Simulation summary

We ran LDA on an ultrathin sheet of MoSeTe in P63mc (4 layers) (remark: doubtful) and found that its WF is 5.69 eV.